Simulation summary

antimony telluride, tellurium recoil atom, tetradymite structure, PKA bonded to 6 Sb, 140-atom supercell at 0 K, r2SCAN+rVV10 lattice constants, recoil direction [0.61 -1 0.39 -0.08], 37° off the nearest bond direction, impact parameter 1.6 Å to the Te atom 4.0 Å ahead
functional: r²SCAN molecular dynamics
maximum displacement of the primary knock-on atom after a recoil of 20.6 eV: 4.16 angstrom

hexagonal silicon carbide (P6_3mc, no. 186), carbon recoil atom, 4H stacking, 192-atom box at 0 K, recoil from one of the crystallographically distinct sites, bound to 4 silicon atoms, knock-on direction tilted about 3° from [000-1] and 3° from aiming at a bonded neighbour, with the Si atom 1.9 Å ahead lying 0.1 Å off the recoil line
functional: r²SCAN molecular dynamics
maximum displacement of the primary knock-on atom after a recoil of 97.2 eV: 3.73 angstrom
maximum displacement of the primary knock-on atom after a recoil of 106 eV: 5.13 angstrom

GaN (P63mc), recoiling Ga atom, wurtzite structure, bonded to 4 N, 192-atom cell at 0 K, kicked about 3° off [0001], 3° from pointing at a bonded neighbour, on a line that passes 0.1 Å from the N atom 1.9 Å ahead
functional: r²SCAN molecular dynamics
maximum displacement of the primary knock-on atom after a recoil of 35.7 eV: 2.03 angstrom
maximum displacement of the primary knock-on atom after a recoil of 39.1 eV: 2.10 angstrom
maximum displacement of the primary knock-on atom after a recoil of 42.8 eV: 2.17 angstrom

IGZO, oxygen recoil atom, layered Ga/Zn-ordered structure (b < a < c), PKA bonded to 2 Ga and 2 Zn, 182-atom supercell at 0 K, recoil along [1 -0.3 -0.75], 42° from aiming at a bonded neighbour, passing 0.3 Å from the O atom 2.6 Å ahead
functional: r²SCAN molecular dynamics
remark: may be off, as a trajectory didn't conserve energy well
maximum displacement of the primary knock-on atom after a recoil of 22.6 eV: 2.61 angstrom
maximum displacement of the primary knock-on atom after a recoil of 24.8 eV: 2.60 angstrom